compound, symmetry, theory, remark, ΔEf [eV per atom]
NaAgSe, #129, DFT-PBEsol, -, -0.49
HfZrMoN₃, #156, DFT-PBE, -, -1.21
Mn₂NiAg, #123, vdW-DF2, doubtful: it includes the strain energy of another functional's geometry, 0.06
Ga2S2Te, I41md, DFT-PBEsol, -, -0.57